r2SCAN ΔSCF on r2SCAN+rVV10 geometries gives a C atom (bonded to 3 H and Al; one of 2 alike) of intact adsorbed AlMe2Cl on α-quartz SiO2(0001) with 9.7 geminal silanols per nm² (coverage 0.70 per nm²) (remark: not checked against measurements) a C 1s core-level shift with respect to C bound to 3 H and Al in gaseous dimethylaluminum chloride of -1.38 eV, an initial-state part of the C 1s shift (relative to C bonded to 3 H and Al in gaseous AlMe2Cl) of -0.74 eV and a final-state (screening) part of the C 1s shift (relative to C bonded to 3 H and Al in gaseous AlMe2Cl) of -0.64 eV. r2SCAN ΔSCF on r2SCAN+rVV10 geometries gives a C atom (in C13H17HfO; bonded to 3 H and O) of reacted Hf(MeCp)2Me(OMe) (split into C13H17HfO (on Ru) and CH3 (on Ru)) on pristine Ru(0001) (adsorbed at a surface density of 0.63 × 10¹⁴ per cm²) (remark: not checked against measurements; other products may be lower) a core-level C 1s binding-energy shift (relative to C bonded to 3 H and O in gaseous Hf(MeCp)2Me(OMe), after adding the adsorbate-free surface's work function) of -0.47 eV, an initial-state part of the C 1s shift (relative to C bonded to 3 H and O in gaseous Hf(MeCp)2Me(OMe), after adding the adsorbate-free surface's work function) of 1.77 eV and a final-state (screening) part of the C 1s shift (relative to C bonded to 3 H and O in gaseous Hf(MeCp)2Me(OMe), after adding the adsorbate-free surface's work function) of -2.24 eV. PBEsol ΔSCF on r2SCAN+rVV10 geometries predicts that a C atom (in C2H7N, which has no bond to the surface; bonded to 3 H and N; one of 2 alike) of reacted Hf(NMe2)4 (split into C6H18HfN3 (on Hf and O) and C2H7N (with H from the slab, with no bond to the surface)) on hydroxylated (-111) surface of monoclinic HfO2 with 2.3 terminal and 2.3 bridging OH groups per nm² (adsorbed at a surface density of 0.76 × 10¹⁴ per cm²) (remark: not checked against measurements; other products may be lower) has a core-level shift (CLS) of C 1s referenced to the C atom with 3 H and one N as nearest neighbors in an isolated Hf(NMe2)4 molecule of -0.12 eV.